Formula  Space group  Theory  Remark  Result  measured
Sc2RhPd  P4/mmm  MACE-MPA-0 (machine-learned potential)  -  Hill shear modulus 41.80 GPa; modulus of elasticity (Hill average) 112.0 GPa; single-crystal elastic constant C11 170.6 GPa; single-crystal elastic constant C12 89.40 GPa; single-crystal elastic constant C13 93.95 GPa; single-crystal elastic constant C33 155.6 GPa  -
rocksalt AgCl  -  r2SCAN  -  Hill shear modulus 7.99 GPa; modulus of elasticity (Hill average) 22.79 GPa; single-crystal elastic constant C11 70.70 GPa; single-crystal elastic constant C12 41.34 GPa; single-crystal elastic constant C44 5.19 GPa; Voigt-Reuss-Hill Poisson ratio ν_VRH 0.426  shear modulus 8.1 GPa (rocksalt), Young's modulus 20 GPa, C11 60 GPa (NaCl structure), C12 36.2 GPa (NaCl type, single crystal, 298 K), C44 6.2 GPa (295 K), Poisson's ratio 0.413 (rock salt, 300 K, Hill average of single-crystal constants, ultrasonic pulse)
NaZn2AlS4  I-42m  vdW-DF3-opt2  -  Hill shear modulus 19.91 GPa; modulus of elasticity (Hill average) 53.85 GPa; single-crystal elastic constant C11 84.45 GPa; single-crystal elastic constant C12 50.89 GPa; single-crystal elastic constant C13 53.34 GPa  -
ordered Y2Sc0.5Al0.5N3  C2/m  PET-OMat-S+D3(BJ) (machine-learned potential)  -  Hill shear modulus 110.8 GPa; modulus of elasticity (Hill average) 273.4 GPa; ω_max(Γ) of the simulation cell 613.0 cm-1; Voigt-Reuss-Hill Poisson ratio ν_VRH 0.233; longitudinal wave speed cL in a polycrystal 7.649 km/s; transverse elastic wave velocity in the polycrystal 4.511 km/s  -
ZnSc2SSe3  P1  PBEsol  -  Hill shear modulus 8.67 GPa; modulus of elasticity (Hill average) 23.48 GPa; ω_max(Γ) of the simulation cell 339.2 cm-1; Voigt-Reuss-Hill Poisson ratio ν_VRH 0.355; longitudinal wave speed cL in a polycrystal 3.166 km/s; transverse elastic wave velocity in the polycrystal 1.500 km/s  -
Cs3HF2  P-3m1  PET-MAD-S 1.6 (machine-learned potential)  -  Hill shear modulus 10.05 GPa; modulus of elasticity (Hill average) 25.39 GPa; single-crystal elastic constant C11 30.52 GPa; single-crystal elastic constant C12 9.67 GPa; single-crystal elastic constant C13 13.61 GPa; single-crystal elastic constant C33 25.73 GPa  -
Ti6LiZn2Sn3  C2/m  PET-OMat-S (machine-learned potential)  -  Hill shear modulus 53.41 GPa; modulus of elasticity (Hill average) 136.0 GPa; ω_max(Γ) of the simulation cell 421.7 cm-1; ΔH_mix relative to Ti2ZnSn (P4/mmm) and Ti2LiSn (P4/mmm) -7.520 meV per atom; Voigt-Reuss-Hill Poisson ratio ν_VRH 0.273; longitudinal wave speed cL in a polycrystal 5.241 km/s  -
Ti2SiN  R-3m  PET-OMAD-S (machine-learned potential)  -  Hill shear modulus 66.56 GPa; modulus of elasticity (Hill average) 177.8 GPa; single-crystal elastic constant C11 279.8 GPa; single-crystal elastic constant C12 118.1 GPa; single-crystal elastic constant C13 123.0 GPa; single-crystal elastic constant C33 345.9 GPa  -
Ca2MgNAs  P4/mmm  optPBE-vdW  -  Hill shear modulus 56.55 GPa; modulus of elasticity (Hill average) 133.0 GPa; single-crystal elastic constant C11 145.4 GPa; single-crystal elastic constant C12 18.13 GPa; single-crystal elastic constant C13 33.53 GPa; single-crystal elastic constant C33 155.7 GPa  -
MoAlO4  Cmmm  PET-OMat-S (machine-learned potential)  doubtful: it relaxed to a cell whose proportions differ from the given one's by over 8%  Hill shear modulus 113.8 GPa; modulus of elasticity (Hill average) 289.7 GPa; Voigt-Reuss-Hill Poisson ratio ν_VRH 0.273; longitudinal wave speed cL in a polycrystal 8.530 km/s; transverse elastic wave velocity in the polycrystal 4.769 km/s; Debye temperature from elastic constants 725.5 K  -
Ti4AuSiN2  P-6m2  PET-OMat-S (machine-learned potential)  -  Hill shear modulus 86.28 GPa; modulus of elasticity (Hill average) 221.4 GPa; single-crystal elastic constant C11 265.1 GPa; single-crystal elastic constant C12 106.4 GPa; single-crystal elastic constant C13 118.7 GPa; single-crystal elastic constant C33 323.9 GPa  -
NbCuAl  P4/nmm  MACE-MPA-0 (machine-learned potential)  -  Hill shear modulus 31.86 GPa; modulus of elasticity (Hill average) 87.71 GPa; single-crystal elastic constant C11 138.9 GPa; single-crystal elastic constant C12 127.1 GPa; single-crystal elastic constant C13 77.59 GPa; single-crystal elastic constant C33 224.4 GPa  -
BaMgPd2Zn  I-4m2  PET-MAD-S 1.6 (machine-learned potential)  -  Hill shear modulus 20.17 GPa; modulus of elasticity (Hill average) 54.32 GPa; single-crystal elastic constant C11 81.84 GPa; single-crystal elastic constant C12 36.88 GPa; single-crystal elastic constant C13 53.18 GPa; single-crystal elastic constant C33 87.88 GPa  -
Rb3CdH5  I4/mcm  MACE-MPA-0 (machine-learned potential)  -  Hill shear modulus 11.36 GPa; modulus of elasticity (Hill average) 28.74 GPa; single-crystal elastic constant C11 32.72 GPa; single-crystal elastic constant C12 14.22 GPa; single-crystal elastic constant C13 14.05 GPa; single-crystal elastic constant C33 33.69 GPa  -
InGaAlAs3  Cm  GFN1-xTB (tight binding)  -  Hill shear modulus 19.58 GPa; modulus of elasticity (Hill average) 53.01 GPa; Voigt-Reuss-Hill Poisson ratio ν_VRH 0.354; empirical Vickers hardness estimate 2.956 GPa; longitudinal wave speed cL in a polycrystal 4.108 km/s; transverse elastic wave velocity in the polycrystal 1.954 km/s  -
ordered Ba2NBr0.5I0.5  R-3m  PET-MAD-S 1.6 (machine-learned potential)  -  Hill shear modulus 19.43 GPa; modulus of elasticity (Hill average) 49.92 GPa; single-crystal elastic constant C11 61.00 GPa; single-crystal elastic constant C12 25.94 GPa; single-crystal elastic constant C13 25.38 GPa; single-crystal elastic constant C33 72.71 GPa  -
ScZnGaO4  Imma  PET-OMat-S (machine-learned potential)  -  Hill shear modulus 71.20 GPa; modulus of elasticity (Hill average) 185.0 GPa; Voigt-Reuss-Hill Poisson ratio ν_VRH 0.299; longitudinal wave speed cL in a polycrystal 7.037 km/s; transverse elastic wave velocity in the polycrystal 3.769 km/s; Debye temperature from elastic constants 554.4 K  -
LiNbIrTl  F-43m  PET-OMat-S (machine-learned potential)  -  Hill shear modulus 55.15 GPa; modulus of elasticity (Hill average) 147.4 GPa; single-crystal elastic constant C11 194.0 GPa; single-crystal elastic constant C12 127.9 GPa; single-crystal elastic constant C44 77.70 GPa; Voigt-Reuss-Hill Poisson ratio ν_VRH 0.336  -
W2Ge3  I4/mmm  PET-OMat-S (machine-learned potential)  -  Hill shear modulus 65.16 GPa; modulus of elasticity (Hill average) 173.7 GPa; single-crystal elastic constant C11 260.4 GPa; single-crystal elastic constant C12 139.5 GPa; single-crystal elastic constant C13 115.7 GPa; single-crystal elastic constant C33 300.5 GPa  -
NiAsTe  Pmn2_1  SevenNet-l3i5 (machine-learned potential)  -  Hill shear modulus 30.10 GPa; modulus of elasticity (Hill average) 81.24 GPa; Voigt-Reuss-Hill Poisson ratio ν_VRH 0.349; longitudinal wave speed cL in a polycrystal 4.192 km/s; transverse elastic wave velocity in the polycrystal 2.018 km/s; Debye temperature from elastic constants 250.7 K  -
TiNb3Al4  Pm  PET-OMAD-S (machine-learned potential)  -  Hill shear modulus 62.04 GPa; modulus of elasticity (Hill average) 160.9 GPa; ω_max(Γ) of the simulation cell 348.0 cm-1; ΔH_mix relative to TiAl (Pnma) and NbAl (Pnma) -8.347 meV per atom; Voigt-Reuss-Hill Poisson ratio ν_VRH 0.297; longitudinal wave speed cL in a polycrystal 6.237 km/s  -
ordered HgSe0.2Te0.8  Imm2  Stillinger-Weber (force field)  -  Hill shear modulus 14.96 GPa; modulus of elasticity (Hill average) 40.29 GPa; Voigt-Reuss-Hill Poisson ratio ν_VRH 0.347; longitudinal wave speed cL in a polycrystal 2.799 km/s; transverse elastic wave velocity in the polycrystal 1.357 km/s; Debye temperature from elastic constants 142.2 K  -
PbZn3TeSeS2  Pm  MACE-MPA-0 (machine-learned potential)  -  Hill shear modulus 12.24 GPa; modulus of elasticity (Hill average) 33.20 GPa; ω_max(Γ) of the simulation cell 269.1 cm-1; ΔH_mix relative to PbZn3TeSe3 (Pm) and PbZn3TeS3 (Pm) 12.89 meV per atom; Voigt-Reuss-Hill Poisson ratio ν_VRH 0.356; longitudinal wave speed cL in a polycrystal 3.207 km/s  -
VPd  P4/mmm  PET-OMat-S (machine-learned potential)  -  Hill shear modulus 92.81 GPa; modulus of elasticity (Hill average) 238.2 GPa; single-crystal elastic constant C11 371.1 GPa; single-crystal elastic constant C12 66.14 GPa; single-crystal elastic constant C13 111.8 GPa; single-crystal elastic constant C33 326.6 GPa  -